Simulation summary

compound; symmetry; system; functional; remark; density of states N(E) averaged over approximately EF ± 0.2 eV [states/eV per atom]
SnCu2Te3; #44; +1.6% (001) biaxial strain, out-of-plane dimension fixed; PBEsol+D3; -; 0.159
Ti4NiAg; P4/mmm; -; DFT-r2SCAN; -; 0.671
Ga4CuIr; #97; -; AM05; -; 0.432
GaTi2LaC; #123; -; r2SCAN+SOC; doubtful: the cells may be in different spin or electronic states, so their differences needn't come from the stated change; 0.674